| Compound | Space group | Functional | Density ρ [g/cm3] | Decomposition energy ΔEd (compound minus competing phases) [meV/atom] | E_coh per atom [eV per atom] |
|---|---|---|---|---|---|
| Li3ZnInGe2 | R3m | r²SCAN+rVV10 | 4.85 | 18 | 2.81 |